Computed values

Within GGA-PBEsol, α-cristobalite SiO2 (+1.5% biaxial strain in the (001) plane) is found to have a lattice strain perpendicular to the (001) planes of 0.619 %.

Within GGA-PBEsol, CdMg2O3 [#164] is found to have a formation energy of -2.20 eV/atom.

TiS [P63/mmc] was studied in GGA-PBE, where its D(E) averaged from about 0.2 eV below to about 0.2 eV above EF equals 0.562 states/eV per atom.

Within LDA, GaInCu2O4 [#164] is found to have a lowest ω_opt(Γ) (< 0 if imaginary) of 45.54 cm⁻¹.

MgSeO4 [#63] was studied in GGA-PBE, where its V/N equals 12.8 Å³/atom.

NiO2 [#227] (-2% biaxial strain in the (001) plane) was studied in MACE-MPA-0 (machine-learned potential), where its V/N equals 10.3 Å³/atom.

Hg3ZnTe4 [#215] was studied in GGA-PBEsol, where its formation energy equals -0.22 eV/atom.

NbTaGe2 [#166] was studied in MACE-MPA-0 (machine-learned potential), where its c44 equals 106.1 GPa, its ν (Hill average) equals 0.329, its polycrystalline longitudinal sound velocity equals 4.746 km/s, its shear sound speed (polycrystalline) equals 2.395 km/s and its θD from the mean sound velocity equals 305.8 K.

Within GGA-PBEsol, a 2D sheet of Nb2Ta2OSe7 is found to have a mean distance to the closest neighbouring atom of 2.408 Å, a thickness between the outermost atoms of 3.427 Å, a length of lattice vector a of 6.736 Å, a b-axis lattice constant of 11.67 Å and a mean bond length between the O site and its 3 nearest neighbours of 2.060 Å.

Within r²SCAN, CoRh [#166] (at 4 GPa) is found to have a total magnetic moment per atom of 1.38 μ_B/atom.

Sn5Si6 [#15] was studied in PET-OMat-S (machine-learned potential), where its V/N equals 22.4 Å³/atom.

cubic perovskite MgCsF3 was studied in r2SCAN+D3(BJ)-ATM, where its calculated lowest direct band-gap energy E_dir equals 8.059 eV.